With DFT (r2SCAN), we obtain for a (10-11) film of Fe4Ni (about 8 Å thick ({733} on the underlying cubic axes), with Ru for the outermost Fe) a density of states N(E) averaged over approximately EF ± 0.2 eV of 0.850 states/eV per atom, a spin polarization near EF of -49.06 % and a maximum local spin moment of 3.097 μ_B.
Calculations on the Fe2Ca2Ge2N (010) surface (#12) (7.9 Å thick layer) with WC yield a density of states N(E) averaged over approximately EF ± 0.2 eV of 0.766 states/eV per atom.
With DFT (PBEsol), we obtain for the AuCu3-type Tl3Yb (111) surface (8.2 Å thick layer) a density of states N(E) averaged over approximately EF ± 0.2 eV of 0.700 states/eV per atom.
With DFT (PBEsol), we obtain for the ZnRu5Ta4 (110) surface (#123) (8.9 Å thick layer) (remark: doubtful) a density of states N(E) averaged over approximately EF ± 0.2 eV of 0.600 states/eV per atom.
With hybrid DFT (HSE06), we obtain for ZnNiPdBa (#160) a density of states N(E) averaged over approximately EF ± 0.2 eV of 0.372 states/eV per atom and a ⟨vF⟩ of 7.234 10⁵ m/s.
With optB88-vdW, we obtain for a (110) film of MgIr4 (about 13 Å thick ({210} on the underlying cubic axes), with Ru for the outermost Ir) a density of states N(E) averaged over approximately EF ± 0.2 eV of 1.061 states/eV per atom.
Calculations on Zn5Pd4Hf (#123) with DFT (r2SCAN) yield a density of states N(E) averaged over approximately EF ± 0.2 eV of 0.381 states/eV per atom.
Calculations on the Rh3GeBi2 (100) surface (#36) (5.8 Å thick layer) with r2SCAN+SOC yield a density of states N(E) averaged over approximately EF ± 0.2 eV of 0.686 states/eV per atom.
With DFT (LDA), we obtain for a (001) surface slab of BiZrSc (slab thickness of about 8 Å, indexed in the ordered cell, Sc atoms nearest the surface replaced with Lu) a density of states N(E) averaged over approximately EF ± 0.2 eV of 0.813 states/eV per atom.
With HSEsol, we obtain for the Ga3Co2Mn (110) surface (#123) (5.9 Å thick layer) (remark: doubtful: the run may have ended in a false, metastable or unconverged electronic or spin state) a density of states N(E) averaged over approximately EF ± 0.2 eV of 0.282 states/eV per atom and a spin polarization near EF of -2.90 %.
Calculations on the Al3Ga2PdMg3 (10-10) surface (#189) (17.8 Å thick layer) with hybrid DFT (HSE06) yield a density of states N(E) averaged over approximately EF ± 0.2 eV of 0.301 states/eV per atom.
With hybrid DFT (HSE06), we obtain for ZnRh5Fe4 (#123) a density of states N(E) averaged over approximately EF ± 0.2 eV of 0.242 states/eV per atom, a spin polarization near EF of -36.54 % and a maximum local spin moment of 3.721 μ_B.
Calculations on the HfSb2 (101) surface (#140) (6.8 Å thick layer) with optPBE-vdW yield a density of states N(E) averaged over approximately EF ± 0.2 eV of 0.568 states/eV per atom.
Calculations on the Sn5In4 (010) surface (#12) (4.8 Å thick layer) with DFT (PBEsol) yield a density of states N(E) averaged over approximately EF ± 0.2 eV of 0.411 states/eV per atom.
With optB86b-vdW, we obtain for a (110) film of V2MoMn (about 8 Å thick, with Co for the outermost Mn) (remark: doubtful) a density of states N(E) averaged over approximately EF ± 0.2 eV of 1.001 states/eV per atom.
With hybrid DFT (HSE06), we obtain for the (110) surface of Au6CuIn2 (P42/mnm) (12.5 Å film) a density of states N(E) averaged over approximately EF ± 0.2 eV of 0.279 states/eV per atom.
With r2SCAN+rVV10, we obtain for SnCoIrSc (#216) a density of states N(E) averaged over approximately EF ± 0.2 eV of 0.308 states/eV per atom, a ⟨vF⟩ of 5.563 10⁵ m/s, a spin polarization near EF of 65.81 % and a maximum local spin moment of 1.396 μ_B.
With HISS, we obtain for a (10-11) surface slab of LaMg2As2 (slab thickness of about 10 Å, indexed in the ordered cell, As atoms nearest the surface replaced with P) a density of states N(E) averaged over approximately EF ± 0.2 eV of 0.407 states/eV per atom.
With hybrid DFT (HSE06), we obtain for the NiIrY2 (110) surface (#225) (4.8 Å thick layer) a density of states N(E) averaged over approximately EF ± 0.2 eV of 0.499 states/eV per atom.
With hybrid DFT (HSE06), we obtain for a (001) surface slab of MoTa (approx. thickness: 11 Å, orientation: {110} (parent cubic basis), substitution: Ti for outermost Ta) a density of states N(E) averaged over approximately EF ± 0.2 eV of 0.860 states/eV per atom.
Calculations on the Cd2Th (10-11) surface (#191) (15.9 Å thick layer) with mBEEF (remark: doubtful) yield a density of states N(E) averaged over approximately EF ± 0.2 eV of 0.717 states/eV per atom.
With r2SCAN+D3(BJ)-ATM, we obtain for the Zn2CuY3 (101) surface (#123) (9.9 Å thick layer) a density of states N(E) averaged over approximately EF ± 0.2 eV of 0.870 states/eV per atom.
Calculations on the (100) surface of Co2Ge (Pnma) (7.4 Å film) with DFT (PBEsol) yield a density of states N(E) averaged over approximately EF ± 0.2 eV of 1.273 states/eV per atom, a spin polarization near EF of -60.55 % and a maximum local spin moment of 1.392 μ_B.
Calculations on a (11-20) surface slab of Nb2Ta2C3 (slab thickness of about 8 Å, indexed in the ordered cell, Ta atoms nearest the surface replaced with W) with hybrid DFT (HSE06) yield a density of states N(E) averaged over approximately EF ± 0.2 eV of 0.369 states/eV per atom.